{"formula": "ZrSiC2", "sg": "Pm, no. 6", "xc": "PET-OMat-S (machine-learned potential)", "enthalpy of formation [eV per atom]": -0.26}
{"formula": "BiSbS3", "case": "isolated sheet, in-plane strain: +0.8%, biaxial", "xc": "r2SCAN", "remark": "doubtful", "ionisation energy [eV]": 6.43}
{"formula": "GeSnS3Se", "sg": "P3m1", "xc": "PBE+D3(BJ)", "ρ_calc [g/cm3]": 4.707, "⟨dNN⟩ [Å]": 2.532, "cell parameter a [Å]": 3.582, "lattice parameter c [Å]": 11.64, "average of the 6 shortest interatomic distances from the Ge site [Å]": 2.470}
{"formula": "NaTlZn2Br6", "sg": "Pmm2", "case": "at 5 GPa", "xc": "PBEsol", "atomic volume [Å^3/atom]": 24.6}
{"formula": "rock-salt LaSb", "sg": "Fm-3m", "xc": "WC+SOC", "remark": "doubtful", "DOS near EF (about ±0.2 eV) [states/eV per atom]": 0.153}
{"formula": "Ba3SnTi2O9", "sg": "P4/mmm, no. 123", "case": "ε_[001] = +0.8%, uniaxial", "xc": "PBE", "atomic volume [Å^3/atom]": 13.7}
{"formula": "4H-SiC", "case": "pressurized to 15 GPa", "xc": "LDA", "computed band gap [eV]": 2.19, "measured": "SiC (4H, P63mc) at ambient pressure: band gap = 3.2 eV (298 K)"}
{"formula": "ordered Ge0.2Si0.8", "sg": "R3m, no. 160", "case": "ε_[0001] = +2%, uniaxial", "xc": "SevenNet-0 (machine-learned potential)", "atomic volume [Å^3/atom]": 21.2}
{"formula": "ordered InCl0.5I0.5", "sg": "Amm2, no. 38", "case": "ε_[010] = -1.5%, uniaxial", "xc": "rev-vdW-DF2", "first-shell I bond distance (max.) [Å]": 3.319, "average transverse strain [%]": 0.612}
{"formula": "BiSbTe3", "sg": "C2", "xc": "PBEsol", "enthalpy of formation [eV per atom]": -0.05}
{"formula": "GeBiSbTe4", "case": "isolated sheet", "xc": "HSE06@PBE", "remark": "doubtful", "CBM depth below vacuum [eV]": 3.92}
{"formula": "ordered Ge1.5Si1.5N4", "sg": "P-6, no. 174", "case": "+3% biaxial strain parallel to (0001), zero out-of-plane strain", "xc": "PBEsol", "⟨dNN⟩ [Å]": 1.798, "distance from germanium to the closest atom in its first coordination shell [Å]": 1.847, "first-shell Ge bond distance (max.) [Å]": 1.901}